Simulation summary

WC predicts that a neutral O vacancy in SrRh$_2$O$_6$ in P$\bar{3}$1m (27-atom cell, chemical potentials of the pure elements) (remark: doubtful: it includes the strain energy of another functional's geometry) has an energy of formation of 2.01 eV.
HSE06 predicts that a neutral Co vacancy in Co$_2$Hf$_3$Si$_4$ in C2/m (27-atom cell, chemical potentials of the pure elements) (remark: doubtful: it includes the strain energy of another functional's geometry) has an energy of formation of 0.95 eV.
r2SCAN+D3(BJ) gives neutral Ta on the Mo site (site 2 of 2) in Ta$_2$Mo$_2$S$_7$Te in P3m1 (36-atom cell, chemical potentials of the pure elements) an energy of formation of -0.71 eV.
PET-OMat-S (machine-learned potential) predicts that a neutral Mg interstitial in Mg4In4Sn in I4/mmm (27-atom cell, from the pure elements) has an energy of formation of 1.59 eV.
r2SCAN predicts that a neutral Y vacancy (next to 8 Ni and 6 Y) in Y$_3$Ni$_2$Zn in P4/mmm (24-atom cell, chemical potentials of the pure elements) has an energy of formation of 2.42 eV.
PET-OMAD-S (machine-learned potential) gives a neutral native Tc interstitial in Rb$_2$TcF$_6$ in P$\bar{3}$m1 (27-atom cell, chemical potentials of the pure elements) an energy of formation of 1.88 eV.
PBEsol gives neutral Si on the C site (next to 1 Si and 3 Ti) in TiSi$_2$C$_3$ in P3m1 (54-atom cell, chemical potentials of the pure elements) an energy of formation of 3.60 eV.
HSE06 predicts that a neutral Ga vacancy in NbRhCoGa in I$\bar{4}$m2 (32-atom cell, chemical potentials of the pure elements) (remark: doubtful: it includes the strain energy of another functional's geometry) has an energy of formation of 2.94 eV.
PET-OMat-S (machine-learned potential) predicts that a neutral Rh vacancy in SrRh$_4$P$_3$ in P4/mmm (32-atom cell, chemical potentials of the pure elements) has an energy of formation of 1.87 eV.
LDA gives neutral Al on the Ga site (next to 1 Al, 8 Ga and 3 Y) in YGa$_4$Al in Pmma (48-atom cell, chemical potentials of the pure elements) (remark: doubtful: it includes the strain energy of another functional's geometry) an energy of formation of 0.09 eV.
vdW-DF predicts that a neutral Se vacancy (site 5 of 5) in TiPt$_3$S$_3$Se$_5$ in Cm (24-atom cell, chemical potentials of the pure elements) (remark: doubtful: it includes the strain energy of another functional's geometry) has an energy of formation of 1.25 eV.
PET-OMat-S+D3(BJ) (machine-learned potential) predicts that a neutral Sb-on-P antisite (site 5 of 5) in In4Al4P5Sb3 in Pm (64-atom cell, from the pure elements) has an energy of formation of 0.80 eV.
vdW-DF-C09 gives neutral Cu in an interstitial position in Ba$_3$SiO in Pnma (40-atom cell, chemical potentials of the pure elements) (remark: doubtful: it includes the strain energy of another functional's geometry) an energy of formation of 0.91 eV.
r2SCAN+D4 predicts that a neutral Se vacancy (next to 3 Bi and 3 Sr) in Sr3Bi2Se6 in R-3m (33-atom cell, from the pure elements) (remark: doubtful: it includes the strain energy of another functional's geometry) has an energy of formation of 3.08 eV.
PBEsol predicts that a neutral native Pb interstitial in Zr$_3$PbO$_8$ in I$\bar{4}$2m (24-atom cell, chemical potentials of the pure elements) has an energy of formation of 5.42 eV.
LDA gives neutral C in an interstitial position in Ca$_9$Bi$_3$N$_2$ in P$\bar{3}$m1 (28-atom cell, chemical potentials of the pure elements) an energy of formation of -0.08 eV.
PBEsol gives neutral H in an interstitial position in PtAgCu$_3$ in I4mm (25-atom cell, chemical potentials of the pure elements) an energy of formation of 0.12 eV.
BLYP gives a neutral Pd interstitial in La2PdSb2 in P63mc (40-atom cell, from the pure elements) (remark: doubtful: it includes the strain energy of another functional's geometry) an energy of formation of 0.30 eV.
PBEsol predicts that a neutral Ni vacancy in Sc$_2$NiAl in Pmm2 (32-atom cell, chemical potentials of the pure elements) has an energy of formation of 1.60 eV.
PBEsol predicts that a neutral Sn vacancy (site 2 of 3) in AuSn$_4$Sb$_3$ in Pmn2$_1$ (32-atom cell, chemical potentials of the pure elements) (remark: doubtful: a label or description may not fit the structure that was computed) has an energy of formation of 0.89 eV.
r2SCAN+D4 predicts that a neutral native Se interstitial in MgCdZn$_2$Se$_4$ in Pmm2 (32-atom cell, chemical potentials of the pure elements) has an energy of formation of 1.58 eV.
LDA predicts that a neutral native P interstitial in Ga$_4$Al$_2$P$_3$As$_3$ in Pm (24-atom cell, chemical potentials of the pure elements) (remark: doubtful: it includes the strain energy of another functional's geometry) has an energy of formation of 2.70 eV.
MACE-MPA-0 (machine-learned potential) predicts that neutral Ge on the Ni site in NiGe$_2$ in Fm$\bar{3}$m (in the nickel-rich limit, using a cell of 24 atoms) has an energy of formation of 2.29 eV.
HSE06 predicts that a neutral Sn vacancy (10-fold site) in Ni$_3$Sn$_4$ in R$\bar{3}$m (in the tin-rich limit, using a cell of 28 atoms) (remark: doubtful: it includes the strain energy of another functional's geometry) has an energy of formation of 1.59 eV.
PET-OMat-S (machine-learned potential) predicts that neutral N in an interstitial position in Ag$_3$In in C2/m (in the indium-rich limit, using a cell of 32 atoms) has an energy of formation of 2.38 eV.
HSE06 gives a neutral N vacancy (next to 3 Ge and 1 In) in Zn3In2Ge3N8 in Cmm2 (32-atom cell, from the pure elements) (remark: doubtful: it includes the strain energy of another functional's geometry) an energy of formation of 2.22 eV.
r2SCAN+SOC predicts that neutral Sn on the Cu site in Cu$_6$SnO$_8$ in Fm$\bar{3}$m (30-atom cell, chemical potentials of the pure elements) (remark: doubtful: it includes the strain energy of another functional's geometry) has an energy of formation of -0.45 eV.
revTPSS gives a neutral Sr vacancy in Sr$_2$RuAlO$_6$ in Fm$\bar{3}$m (40-atom cell, chemical potentials of the pure elements) (remark: not the ground state; doubtful: it includes the strain energy of another functional's geometry) an energy of formation of 7.49 eV.
r2SCAN predicts that a neutral native Sn interstitial in Zr$_6$AuSn$_2$ in P31m (27-atom cell, chemical potentials of the pure elements) has an energy of formation of 2.09 eV.
vdW-DF3-opt2 gives a neutral vanadium vacancy in ZrV$_4$Mo in F$\bar{4}$3m (24-atom cell, chemical potentials of the pure elements) (remark: doubtful: it includes the strain energy of another functional's geometry) an energy of formation of 2.51 eV.
PBEsol gives neutral H in an interstitial position in beta-Ta$_2$N (in the nitrogen-rich limit, using a cell of 27 atoms) an energy of formation of 0.08 eV.
r2SCAN+rVV10 predicts that neutral Ru on the Co site in RuCoGaSi in F$\bar{4}$3m (32-atom cell, chemical potentials of the pure elements) has an energy of formation of -0.96 eV.